formula	space group	case	method	surface energy [J/m²]
trigonal SnTe2	P-3m1	(01-12)-oriented surface	vdW-DF3-opt2	0.34